SD-Li2PNO2, C-on-N substitution, x_C = 12.5%
functional: PBEsol
net spin moment of the cell: 1 μB
largest spin moment on one atom: 0.342 μB

SiGe2N4 [P2_1/m, No. 11], neutral Si-site vacancy, 28-atom simulation cell
functional: AM05
net spin moment of the cell: 4 μB
largest spin moment on one atom: 0.818 μB

InAlSb2 [P3m1], neutral In interstitial, 36-atom cell
functional: HSE03
net spin moment of the cell: 1 μB
largest spin moment on one atom: 0.043 μB

zinc-blende BP [F-43m], neutral B vacancy, 54-atom cell
functional: PBE+D3(BJ)
remark: doubtful
net spin moment of the cell: 0.081 μB
largest spin moment on one atom: 0.005 μB

niobium iron antimonide half-Heusler, neutral Fe-site vacancy, 24-atom simulation cell
functional: PBEsol
remark: doubtful: the moment doesn't fit the electron count, so bands are partly filled on this k-mesh
net spin moment of the cell: 1.779 μB
largest spin moment on one atom: 0.151 μB

cotunnite-type barium hydride, Sc-on-Ba substitution, site fraction 1/8
functional: r2SCAN
remark: doubtful
net spin moment of the cell: 0.999 μB

rock-salt cadmium sulphide, Bi-on-S substitution, site fraction 1/16
functional: PBE
remark: doubtful: the moment doesn't fit the electron count, so bands are partly filled on this k-mesh
net spin moment of the cell: 0.743 μB
largest spin moment on one atom: 0.172 μB

magnesium fluoride [Pa-3, No. 205], S-on-F substitution, site fraction 1/16
functional: revPBE
net spin moment of the cell: 1 μB
largest spin moment on one atom: 0.705 μB

wurtzite H4NF, O-on-F substitution, x_O = 25%
functional: LDA
net spin moment of the cell: 1 μB
largest spin moment on one atom: 0.517 μB

ordered Ge0.25Si0.75 [P2/m, No. 10], neutral Si-site vacancy (next to 4 Si), 32-atom simulation cell
functional: PBEsol
remark: doubtful
net spin moment of the cell: 0.482 μB
largest spin moment on one atom: 0.079 μB

Zr3GeO8 [I-42m], Ta substituting for Zr (4-fold site), 1 in 6
functional: PBE
net spin moment of the cell: 1 μB
largest spin moment on one atom: 0.555 μB

strontium nitride iodide [R-3m, No. 166], C-on-N substitution, site fraction 1/7
functional: PBEsol
remark: doubtful
net spin moment of the cell: 0.999 μB